First-principles data

At the r2SCAN+rVV10 level, the band of the antisymmetric N-H stretch of weakly hydrogen-bonded NH2 bonded to Si (2 modes per cell) at the reacting site after the step N-H* + HfCl4 → N-HfCl3* + HCl on (101) facet of SiO₂ (α-cristobalite) terminated by NH₂ at an areal density of 4.9 nm⁻² (in-plane cell area of 1.6 nm²) (remark: such values missed their lab check in r2SCAN+rVV10; one of several forms of this termination; the product may have lower forms) shows a harmonic wavenumber of the band's lowest mode of 3574 cm-1 and a harmonic wavenumber of the band's highest mode of 3593 cm-1.

According to r2SCAN+rVV10, the band of the antisymmetric deformation of CH3 bonded to C (the higher in wavenumber of 2 such; 3 modes per cell) at the reacting site after the step ZnEt2 → ZnEt* + Et* on Ru(0001), with a quarter layer of O in hcp hollows (2×2) (1.0 nm² cell) (remark: such values missed their lab check in r2SCAN+rVV10; the product may have lower forms) has a harmonic wavenumber of the band's lowest mode of 1479 cm-1 and a harmonic wavenumber of the band's highest mode of 1496 cm-1.